Computed values

YFe₁₂B₆ (space group R-3m)
functional: r2SCAN
magnetization M: 1.4 Bohr magnetons per atom

Cd₃(TeO₃)₂Cl₂ (space group C2/m)
functional: r2SCAN+rVV10
effective electron mass at 14° to the a* axis: 0.36 m_e
electron mass 14° off the c-axis: 1.6 m_e
conduction-band effective mass along b: 2.8 m_e

NaMnBr3 (space group R-3)
functional: r2SCAN+U+rVV10
number of 3d electrons per manganese atom in filled states: 5.2
DOS-weighted average of E − E_VBM over occupied Mn 3d states: -3.12 eV
number of 4p electrons per bromine atom in filled states: 5.7
DOS-weighted average of E − E_VBM over occupied Br 4p states: -1.85 eV

C₁₇H₁₄O₄ (space group P-1)
functional: r2SCAN+rVV10
C–H nearest-neighbor distance: 1.08 Å
C–O nearest-neighbor distance: 1.24 Å
C–C nearest-neighbor distance: 1.35 Å

Sr₃Ag₈Zn₃ (space group C2/m)
functional: r2SCAN
atomic volume: 22 Å³ per atom

NaNi₂IO₆ (space group R3)
functional: r2SCAN+U shifted to the HSE06 gap
threshold energy for direct absorption of 1 per micrometer: 3.96 eV
calculated onset energy in excess of the band gap Eg: 0.53 eV
threshold energy for direct absorption of 10 per micrometer: 4.27 eV
α_dir(589 nm): 0.00 per μm
maximum theoretical PV efficiency for a 0.5-micrometer-thick absorber (direct absorption only): 0.3 %

Pr2Co2Al (space group C2/c)
functional: r2SCAN
ρλ product along the least favorable axis: 42.3 ×10⁻¹⁶ Ω m²

Ni₆ZnAl (space group P-6m2)
functional: r2SCAN
color coordinate L*: 85
a* coordinate in CIELAB color space: 0.00
b* coordinate in CIELAB colour space: 5
chroma C*: 5